* Ti<sub>4</sub>IrAu in P4/mmm, Cu<sub>Ir</sub>, sublattice concentration 1/4: vdW-DF-C09 (remark: doubtful: it includes the strain energy of another functional's geometry) substitutional energy 1.79 eV